{"formula": "Ag2CoNiAl4", "sg": "P4mm", "case": "on the lattice of Ru2CoNiAl4", "xc": "r²SCAN", "net magnetic moment μ [μB per atom]": 0.1}